Computed values

- Ti2Fe4SnC in #123, -2.4% biaxial strain in the (100) plane: PET-OMat-S (machine-learned potential) elastic strain energy 14.07 meV/atom, mean biaxial stress (tension positive) -8.473 GPa
- Sn2Ge2SSe3 in #6, -1% biaxial strain in the (001) plane: r2SCAN+rVV10 elastic strain energy 1.500 meV/atom, mean biaxial stress (tension positive) -0.879 GPa
- elpasolite K2NaAlF6, -2.25% biaxial strain in the (111) plane: r²SCAN elastic strain energy 4.631 meV/atom, mean biaxial stress (tension positive) -2.565 GPa
- Pt3Pd3GeSi2 in #38, -2.4% biaxial strain in the (001) plane: PET-OMat-S (machine-learned potential) elastic strain energy 4.524 meV/atom, mean biaxial stress (tension positive) -2.150 GPa
- InGa3Al2N6 in #8, +2% biaxial strain in the (001) plane, other dimensions held: r²SCAN elastic strain energy 12.77 meV/atom, mean biaxial stress (tension positive) 8.635 GPa
- double perovskite Cs2NaBiI6, +0.75% biaxial strain in the (111) plane: PBE elastic strain energy 0.240 meV/atom, mean biaxial stress (tension positive) 0.115 GPa
- Ge3N4 in #220, -1.2% uniaxial strain along [110]: MACE-MPA-0 (machine-learned potential) elastic strain energy 1.260 meV/atom, applied uniaxial stress (σ > 0 for tension) -2.825 GPa
- SnGeSb4Te8 in #8, -1.5% biaxial strain in the (100) plane, other dimensions held: PBE+D3(BJ) elastic strain energy 5.009 meV/atom, mean biaxial stress (tension positive) -1.758 GPa
- Al2TaNbO8 in #8, +1.5% biaxial strain in the (001) plane, other dimensions held: WC elastic strain energy 7.323 meV/atom, mean biaxial stress (tension positive) 6.281 GPa
- Mg2CdAsP in #25, -2.4% uniaxial strain along [010]: PBEsol elastic strain energy 3.551 meV/atom, applied uniaxial stress (σ > 0 for tension) -2.320 GPa
- BaSrZrTiO6 in #25, +1.5% biaxial strain in the (001) plane: MACE-MPA-0 (machine-learned potential) elastic strain energy 5.395 meV/atom, mean biaxial stress (tension positive) 4.035 GPa
- La2FeAlO6 in #148, -1.5% biaxial strain in the (0001) plane: SevenNet-l3i5 (machine-learned potential) elastic strain energy 5.032 meV/atom, mean biaxial stress (tension positive) -4.103 GPa
- ThCN in #12, +1% biaxial strain in the (100) plane: PBEsol (remark: doubtful: the cell isn't fully relaxed) elastic strain energy 0.856 meV/atom, mean biaxial stress (tension positive) 0.952 GPa
- orthorhombic tridymite (SiO2) in #20, -1.6% biaxial strain in the (100) plane: non-SCC DFTB (tight binding) elastic strain energy 2.151 meV/atom, mean biaxial stress (tension positive) -1.580 GPa
- Ba2PbSnO6 in #123, +1% uniaxial strain along [110], other dimensions held: PBEsol elastic strain energy 0.968 meV/atom, applied uniaxial stress (σ > 0 for tension) 2.402 GPa
- Co3Pt2Ni3 in #115, +1% biaxial strain in the (001) plane: CHGNet 0.3.0 (machine-learned potential) elastic strain energy 0.798 meV/atom, mean biaxial stress (tension positive) 1.041 GPa